Computed values

Q: What does HSE06 (partly with r2SCAN force constants) + T-matrix give for a Cu interstitial in periclase (magnesia) (charge state +1) (remark: not checked against measurements; the defect's scattering is probably a little low; a charged defect's resonance can depend on the cell's size; rough, as an atom is too loosely held to be harmonic)?
A: The lowest frequency of resonant phonon scattering, identified from phase shifts, sharp or broad is 1.6 THz.

Q: What does r2SCAN + T-matrix give for Rh on Si's site in 4H-SiC (P63mc) (4H polytype, hexagonal (h) Si site, charge +1) (remark: not checked against measurements; the defect's scattering is probably a little low; a charged defect's resonance can depend on the cell's size)?
A: The lowest frequency of resonant phonon scattering, identified from phase shifts, sharp or broad is 4.5 THz.